{"formula": "Ta(CH2)(CH3)(a) → Ta(CH3)(a) + CH2(a) at the Al-terminated Al3Ta(110) surface", "xc": "rev-vdW-DF2", "remark": "the saddle has no imaginary mode on a rigid slab", "Ta–C distance in the transition state, breaking bond [Å]": 3.08, "net adsorbate charge at the transition state from Bader analysis [e]": -1.93, "E_ZPE(TS) − E_ZPE(IS) [eV]": -0.01}